First-principles data

Calculations on a C_N center in Sc₃N₂ (R3̄m, no. 166) (1 in 14) with r²SCAN yield a near-Fermi-level density of states (DOS, window half-width ≈ 0.4 eV) of 0.553 states/eV per atom.
With HSE06, we obtain for a V_Mo (q = 0) center (site 4 of 5) in TaMo₁₀ (C2/m, no. 12) (33-atom cell) a near-Fermi-level density of states (DOS, window half-width ≈ 0.4 eV) of 0.486 states/eV per atom.
With r²SCAN, we obtain for Na2AlScTeSe3 (C2/m) an enthalpy of formation of -1.4 eV/atom.
With MACE-MPA-0 (machine-learned potential), we obtain for RuIr₂Co (P4/mmm, no. 123) an enthalpy of formation of 0.0 eV/atom.
With r²SCAN, we obtain for a Li_Sn center in Sn₆SiO₈ (I4̄m2, no. 119) (1 in 12) (remark: doubtful) a net magnetic moment of the simulation cell (spin only) of 0.470 μ_B and a largest local magnetic moment (spin contribution) of 0.031 μ_B.
With HSE06, we obtain for an Au_Ti (q = 0) center in TiPd₄Au₃ (I4/mmm, no. 139) (32-atom cell) a near-Fermi-level density of states (DOS, window half-width ≈ 0.4 eV) of 0.340 states/eV per atom.
With MS-B86bl, we obtain for ordered Mg₀.₅Cd₀.₅Te(010) (C2/m, no. 12) (6.3 Å film) a work function Φ of 4.5 eV.
Calculations on HfZr₂S₃Se₃ (R3, no. 146) with OFR2 yield an electron band mass of 0.61 m_0.